Calculated properties

formula & space group & functional & remark & mean electron mass [m_e] \\
\hline
BeAlGaTe$_3$Se & P1, No. 1 & DFT (r2SCAN) & doubtful & 0.37 \\